Calculated properties

With HSE06 + spin-orbit coupling, we obtain for electrons in T2-MgAl2C2 [P-3m1, trigonal] a Seebeck coefficient at 600 K (doping 1e+18 per cm³) of -615 μV/K, a Seebeck coefficient at 600 K (doping 1e+19 per cm³) of -417 μV/K, a Seebeck coefficient at 600 K (doping 1e+20 per cm³) of -227 μV/K and a Seebeck coefficient at 600 K (doping 1e+21 per cm³) of -81 μV/K.